Q: What does DFT (r2SCAN) give for the (110) surface of CrFeNi2B4 (space group Pmm2)?
A: The surface energy is 2.3 J/m².

Task: estimate the r2SCAN+rVV10 result for tetragonal La₃RuN₅ (space group P4/ncc, no. 130).
Answer: bulk modulus 111 GPa